DFT results

wurtzite aluminium nitride (P63mc, hexagonal), nearest-neighbor Sc(Al)–Ti(Al) pair, charge 0, spin 1/2, about Cs symmetry, nucleus: Al with 4 N at 1.85 to 1.90 Å, 3.19 Å from the atom with the most spin, mean of 2 alike
functional: DD-PBE0 on HSE06 geometries
remark: the isotropic part lacks core polarization
²⁷Al Fermi contact coupling A_iso: 3.26 MHz
²⁷Al anisotropic hyperfine constant b (A∥ = a + 2b): 0.67 MHz

alpha-aluminum(III) oxide, nearest-neighbor N(O)–Si(Al) pair, charge +1, spin 1/2, about C1 symmetry, nucleus: Al with 5 O at 1.86 to 1.97 Å and 1 N at 1.93 Å, 1.93 Å from the atom with the most spin
functional: DFT-HSE06
remark: the isotropic part lacks core polarization
²⁷Al Fermi contact coupling A_iso: -20.3 MHz
²⁷Al anisotropic hyperfine constant b (A∥ = a + 2b): 1.32 MHz